Pb3Si3N8 in P-6, -1.6% biaxial strain in the (0001) plane by MS1 => E_strained − E_unstrained 6.265 meV/atom, avg. in-plane stress (+ = tension) -4.019 GPa
BaCuO2 in Cmmm, +1.6% uniaxial strain along [010], other dimensions held by BEEF-vdW => E_strained − E_unstrained 2.466 meV/atom, uniaxial tensile stress (negative in compression) 3.262 GPa
GaTlSSe in P63mc, +3.6% uniaxial strain along [11-20], other dimensions held by PET-OMat-S+D3(BJ) (machine-learned potential) => E_strained − E_unstrained 6.523 meV/atom, uniaxial tensile stress (negative in compression) 2.193 GPa
copper indium tin oxide CuInSn2O6 in R3, -4.5% uniaxial strain along [0001], other dimensions held by PET-OMat-S (machine-learned potential) => E_strained − E_unstrained 11.38 meV/atom, uniaxial tensile stress (negative in compression) -6.321 GPa
cubic TiBaO3 in Pm-3m, -1.6% biaxial strain in the (001) plane by rigid-ion Morse (force field) => E_strained − E_unstrained 4.496 meV/atom, avg. in-plane stress (+ = tension) -3.599 GPa
CaK2Se2 in P-3m1, +0.8% biaxial strain in the (10-10) plane by MS0 => E_strained − E_unstrained 0.351 meV/atom, avg. in-plane stress (+ = tension) 0.271 GPa
Hg2CdS2Se in R3m, -1.5% biaxial strain in the (0001) plane by r2SCAN+D4 => E_strained − E_unstrained 3.562 meV/atom, avg. in-plane stress (+ = tension) -1.350 GPa
Ga6P2AsSb3 in P3m1, -1% biaxial strain in the (0001) plane by r2SCAN => E_strained − E_unstrained 2.456 meV/atom, avg. in-plane stress (+ = tension) -1.521 GPa
TaAs2 in C2/m, -2% biaxial strain in the (001) plane by MS-B86bl => E_strained − E_unstrained 14.74 meV/atom, avg. in-plane stress (+ = tension) -6.616 GPa
In3Ga3PAs5 in R3, +1% uniaxial strain along [0001], other dimensions held by r2SCAN => E_strained − E_unstrained 0.862 meV/atom, uniaxial tensile stress (negative in compression) 1.261 GPa
barium strontium titanium oxide BaSr2Ti3O9 in P4/mmm, +2% biaxial strain in the (100) plane by LDA+U => E_strained − E_unstrained 11.58 meV/atom, avg. in-plane stress (+ = tension) 7.389 GPa
C4H8N10O8 in P-1, +3% biaxial strain in the (001) plane by rVV10 => E_strained − E_unstrained 1.599 meV/atom, avg. in-plane stress (+ = tension) 0.838 GPa
intermetallic Fe2Pd3Pt2Ni in Amm2, -3% uniaxial strain along [010] by r2SCAN (remark: doubtful) => E_strained − E_unstrained 11.25 meV/atom
anatase TiO2 in I41/amd, +1.12% shear strain between [001] and [100] by Buckingham (force field) => E_strained − E_unstrained 0.112 meV/atom, τ 0.283 GPa
intermetallic MgY2 in I4/mmm, +1.5% biaxial strain in the (100) plane by PET-OMat-S (machine-learned potential) => E_strained − E_unstrained 2.103 meV/atom, avg. in-plane stress (+ = tension) 0.743 GPa
Cd3Hg2Se4Te in Imm2, -2% biaxial strain in the (100) plane by SOGGA11 => E_strained − E_unstrained 6.298 meV/atom, avg. in-plane stress (+ = tension) -1.334 GPa
Mo2W2S2Te5Se in Cm, +1.5% biaxial strain in the (001) plane by CHGNet 0.3.0+D3(BJ) (machine-learned potential) => E_strained − E_unstrained 3.519 meV/atom, avg. in-plane stress (+ = tension) 1.651 GPa
intermetallic TaMo15 in Pm-3m, +0.5% biaxial strain in the (001) plane by EAM (force field) => E_strained − E_unstrained 1.177 meV/atom, avg. in-plane stress (+ = tension) 2.388 GPa
Ba2In2O5 in Ima2, +2% uniaxial strain along [010], other dimensions held by PBEsol => E_strained − E_unstrained 2.712 meV/atom, uniaxial tensile stress (negative in compression) 2.885 GPa
titanium tin selenide TiSn2Se6, free-standing 2D crystal, +1% biaxial strain in its plane by PET-OMat-S (machine-learned potential) => E_strained − E_unstrained 1.736 meV/atom, average in-plane stress (tensile positive) 0.652 N/m
Sr3SiO in Pnma, +1.5% shear strain between [100] and [010] by MACE-MPA-0+D3(BJ) (machine-learned potential) => E_strained − E_unstrained 0.643 meV/atom, τ 0.554 GPa
27H-SiC in P3m1, +1% uniaxial strain along [11-20], other dimensions held by MACE-MPA-0 (machine-learned potential) => E_strained − E_unstrained 1.476 meV/atom, uniaxial tensile stress (negative in compression) 4.459 GPa
α-Li3N, +2% biaxial strain in the (0001) plane, other dimensions held by r2SCAN => E_strained − E_unstrained 4.147 meV/atom, avg. in-plane stress (+ = tension) 2.929 GPa
elpasolite ScNaCs2Cl6, +2% biaxial strain in the (001) plane, other dimensions held by r2SCAN => E_strained − E_unstrained 3.756 meV/atom, avg. in-plane stress (+ = tension) 0.968 GPa
barium tin telluride BaSn2Te3 in P-3m1, +2.4% uniaxial strain along [0001] by PBEsol => E_strained − E_unstrained 2.389 meV/atom, uniaxial tensile stress (negative in compression) 0.967 GPa
CoCaS2O8 in C2/m, +1% uniaxial strain along [100] by MACE-MPA-0 (machine-learned potential) => E_strained − E_unstrained 0.296 meV/atom, uniaxial tensile stress (negative in compression) 0.737 GPa
intermetallic Ir5CoAl4 in P4/mmm, +1% biaxial strain in the (001) plane, other dimensions held by MACE-MPA-0 (machine-learned potential) => E_strained − E_unstrained 4.465 meV/atom, avg. in-plane stress (+ = tension) 5.123 GPa
Mg2C in Fm-3m, -2% uniaxial strain along [111] by PET-OMat-S (machine-learned potential) => E_strained − E_unstrained 2.103 meV/atom, uniaxial tensile stress (negative in compression) -2.578 GPa
silver manganese titanium sulfide AgMnTiS4 in Imma, -1.5% biaxial strain in the (001) plane by MACE-MPA-0 (machine-learned potential) => E_strained − E_unstrained 1.699 meV/atom, avg. in-plane stress (+ = tension) -0.907 GPa
CrB-type NbB in Cmcm, +3% biaxial strain in the (010) plane by PET-MAD-S 1.6 (machine-learned potential) => E_strained − E_unstrained 34.93 meV/atom, avg. in-plane stress (+ = tension) 15.56 GPa
SnPbTeSe in Pmm2, -0.5% uniaxial strain along [100] by MS-B86bl => E_strained − E_unstrained 0.152 meV/atom, uniaxial tensile stress (negative in compression) -0.258 GPa
gallium aluminum nitride Ga2AlN3 in P3m1, +2% biaxial strain in the (0001) plane, other dimensions held by PBEsol => E_strained − E_unstrained 12.02 meV/atom, avg. in-plane stress (+ = tension) 8.908 GPa